AsSc3Te (P2_1/m), substitutional La on the Sc site (LaSc) (12-fold site), 1 out of 18
functional: DFT (r2SCAN)
substitution energy: -0.26 eV